Crystal; Symmetry; System; Functional; Remark; Elastic Debye temperature θD [K]
Hf2Zr2CN3; C2/m; 2 + 2 superlattice; PET-OMat-S (machine-learned potential); -; 544.1
Ga2SbAs; P-4m2; 2 + 2 superlattice; PET-OMAD-S (machine-learned potential); -; 266.1
Cd4TeSSe2; P3m1; 1 + 1 superlattice; Stillinger-Weber (force field); -; 243.8
LiCuClBr; Pm; 1 + 1 superlattice; DFT (LDA); -; 164.4
HfZrTiSnO8; P2; 1 + 1 superlattice; SevenNet-l3i5+D3(BJ) (machine-learned potential); -; 375.3
Ti2MoWCN; Imm2; 1 + 1 superlattice; PET-OMAD-S (machine-learned potential); -; 458.2
SnPbSi2CGe3; Pmm2; 1 + 1 superlattice; MACE-MPA-0 (machine-learned potential); -; 159.4
LaLuTa2O8; C2; 1 + 1 superlattice; SevenNet-0 (machine-learned potential); -; 364.9
CdHgAs4; F222; 1 + 1 superlattice; PET-OMAD-S (machine-learned potential); -; 179.1
Cu2OS; P-4m2; -; MACE-MPA-0 (machine-learned potential); -; 225.8
FePtNi2; Pmm2; -; MACE-MPA-0 (machine-learned potential); -; 401.9
Zr2Sn2S4SeTe3; Cm; 1 + 1 superlattice; SevenNet-0 (machine-learned potential); -; 149.4
TiWV2O8; P2; 1 + 1 superlattice; PET-OMat-S (machine-learned potential); -; 559.1
TaNbCN; Pmma; 1 + 1 superlattice; PET-OMat-S (machine-learned potential); -; 541.4
Pd2SiGe; Pmc21; 1 + 1 superlattice; PET-OMAD-S (machine-learned potential); -; 335.2
Cu2PdSn; Pmn21; -; PET-OMat-S (machine-learned potential); -; 267.7
HfTiC2; C2/m; -; PET-OMat-S (machine-learned potential); -; 608.7
Ba4BiSb; P4/mmm; 2 + 2 superlattice; WC; -; 159.8
Sc2ZrAs2SeS; Pmmm; 1 + 1 superlattice; MACE-MPA-0 (machine-learned potential); -; 369.9
SnGeTeSe; Cm; 2 + 2 superlattice; PET-MAD-S 1.6 (machine-learned potential); -; 189.3
W2VCrN4; P2/m; 1 + 1 superlattice; PET-OMat-S (machine-learned potential); -; 688.4
In3PAs2; Imm2; -; PBE+D3; doubtful; 245.3
WSiGe; Cmmm; 1 + 1 superlattice; DFT-PBE; -; 515.3
PdIrCo2Si4; Pm; 1 + 1 superlattice; PET-OMat-S (machine-learned potential); -; 438.7
AgCuPdSn; Pm; -; PET-OMat-S (machine-learned potential); -; 207.1
Cu2RhNiAl4; Pmm2; -; PET-OMat-S (machine-learned potential); -; 402.2
Cd3ZnS2TeSe; Pm; 1 + 1 superlattice; Stillinger-Weber (force field); -; 272.6
Ga2AsP; P-4m2; 3 + 3 superlattice; DFT-PBE; -; 370.6
Cd3ZnS2Te2; Pm; -; PET-MAD-S 1.6 (machine-learned potential); -; 193.8
Si3CSn2; Cm; -; MACE-MPA-0 (machine-learned potential); -; 290.1
Zr2NbNiSi4; Pm; -; PET-OMat-S (machine-learned potential); -; 445.4
SiGeC6; P-4m2; 1 + 1 superlattice; DFT-PBE; -; 1212